DFT results

formula, symmetry, system, method, remark, surface energy σ [J/m^2]
Sr6S5Se, C2/m, "(010) facet, 6.4-Å-thick slab", PBEsol, -, 0.98
In2Sn5, Immm, "(100) facet, 8.4-Å-thick slab", WC, doubtful: it includes the strain energy of another functional's geometry, 0.46